{"formula": "tetragonal Ni2PdCu5", "sg": "I4/mmm", "xc": "HSE06 hybrid DFT", "theoretical band gap [eV]": 0.0}
{"formula": "orthorhombic MnCrSb2O8", "sg": "Cmmm", "case": "sheared by +2.25% between the [010] and [100] axes", "xc": "r2SCAN meta-GGA", "remark": "doubtful: the gap is so narrow that the bands may be crossed or inverted", "theoretical band gap [eV]": 0.0}